First-principles data

At the HSE06 hybrid DFT level, monoclinic Ac₂CoSnO₆ in #12 shows a theoretical band gap of 3.90 eV.

At the HSE06 hybrid DFT level, rhombohedral MnScCr₂Se₆ in #146 shows a theoretical gap of one spin of 2.17 eV.

According to r2SCAN meta-GGA, orthorhombic LaNiZn in #62 has a states at the Fermi level per eV per atom of its element (La 5d) of 0.95, a states at the Fermi level per eV per atom of its element (La 4f) of 0.12, a states at the Fermi level per eV per atom of its element (Ni 3d) of 0.36 and a states at the Fermi level per eV per atom of its element (Zn 3d) of 0.010.

According to r2SCAN meta-GGA, tetragonal CePd₂P₂ in #139 has an interband ε2 (0.5 eV) of 16, an interband ε2 (0.75 eV) of 22, an interband ε2 (1 eV) of 28, an interband ε2 (1.25 eV) of 26, an interband ε2 (1.5 eV) of 21 and an interband ε2 (2 eV) of 15.

According to r2SCAN+rVV10, monoclinic NbWS₄ in #6 has a states at the Fermi level per eV per atom of its element (Nb 4d) of 0.89, a states at the Fermi level per eV per atom of its element (W 5d) of 0.71 and a states at the Fermi level per eV per atom of its element (S 3p) of 0.12.

According to r2SCAN meta-GGA, monoclinic Ca₂Rh₂Ga₃ in #12 has a bulk modulus of 79 GPa.

At the r2SCAN shifted to the HSE06 gap level, Cu2Mg3Si4O14 in C2/c shows a theoretical onset above band gap of 0.06 eV, an onset of direct absorption at 10 per μm of 2.98 eV, a direct absorption at 589 nm of 0.00 per μm and an efficiency of an ideal solar cell 0.5 μm thick by direct absorption of 14.7 %.

According to r2SCAN meta-GGA, CuAgAuAl in F-43m has an absorption of a small sphere in water (400 to 700 nm) of 28 μm²/μm³ and an absorption of a small sphere in water (700 to 1350 nm) of 0.68 μm²/μm³.

According to r2SCAN meta-GGA, tetragonal TiMnPt₁₄ in #123 has a nearest neighbours (Pt–Pt) of 2.74 Å, a nearest neighbours (Ti–Pt) of 2.74 Å and a nearest neighbours (Mn–Pt) of 2.75 Å.

According to r2SCAN meta-GGA, tetragonal Hf₂FeCoIr₂Al₂ in #115 has a bulk modulus of 207 GPa.

At the r2SCAN shifted to the HSE06 gap level, PbDyCuSe3 in Pnma shows a refractive index at 589 nm (along a) of 3.47, a refractive index at 589 nm (along b) of 3.68 and a refractive index at 589 nm (along c) of 3.45.

According to r2SCAN shifted to the HSE06 gap with spin–orbit coupling, Cs2AcBiSe4 in P2/m has a refractive index at long wavelengths of 2.59, an electronic permittivity of 6.72, a refractive index at 589 nm of 3.16, a birefringence at long wavelengths of 0.219, a birefringence at 589 nm of 0.586 and an onset of direct absorption at 1 per μm of 2.11 eV.